DFT results

a 2-atom Co cluster on Si(111), with one CH3 on each top Si atom, lowest form found, unreacted with the surface by HSE06+D3(BJ)//r²SCAN+rVV10 (remark: the same calculation in r2SCAN+rVV10 missed its lab check; an atom lies within the surface; may include a change of the surface itself; a much lower form may have been missed; the flat form isn't level) => binding energy per atom relative to isolated adatoms (positive = bound) 0.34 eV, energy cost of splitting off one atom as an isolated adatom 0.68 eV
2-atom Sn cluster on α-SiO2(101) (cristobalite) with a surface F density of 4.9 nm⁻², putative global minimum, unreacted with the surface by rev-vdW-DF2 (remark: the same calculation in r2SCAN+rVV10 missed its lab check; the flat form isn't level) => binding energy per atom relative to isolated adatoms (positive = bound) 1.19 eV, energy cost of splitting off one atom as an isolated adatom 2.38 eV
Bi_2 cluster adsorbed on Ru(0001), putative global minimum, unreacted with the surface by r²SCAN+rVV10 (remark: this method missed its lab check) => binding energy per atom relative to isolated adatoms (positive = bound) 0.04 eV, energy cost of splitting off one atom as an isolated adatom 0.09 eV, mean adsorption energy per atom relative to free atoms (positive = exothermic) 4.34 eV
Ag_2 cluster on the clean TiN(100) surface, putative global minimum, unreacted with the surface by RPBE (remark: the same calculation in r2SCAN+rVV10 missed its lab check) => binding energy per atom relative to isolated adatoms (positive = bound) 0.11 eV, energy cost of splitting off one atom as an isolated adatom 0.22 eV, energy per atom relative to the bulk metal 0.95 eV, mean adsorption energy per atom relative to free atoms (positive = exothermic) 1.06 eV
cluster of 4 Cu atoms on the bare (0001) surface of α-Al2O3, putative global minimum, unreacted with the surface by HSE06+D3(BJ)//r²SCAN+rVV10 (remark: the same calculation in r2SCAN+rVV10 missed its lab check; the flat form isn't level) => binding energy per atom relative to isolated adatoms (positive = bound) 1.21 eV, mean adsorption energy per atom relative to free atoms (positive = exothermic) 2.28 eV, splitting energy into 2-atom + 2-atom adsorbed clusters 0.62 eV
Al5 cluster on freestanding monolayer MoS2 with one in 16 top S atoms missing, putative global minimum, unreacted with the surface by r²SCAN+rVV10 (remark: this method missed its lab check; each separated part has a vacancy of its own) => binding energy per atom relative to isolated adatoms (positive = bound) -0.12 eV, energy cost of splitting off one atom as an isolated adatom -0.66 eV, splitting energy into 3-atom + 2-atom adsorbed clusters -0.87 eV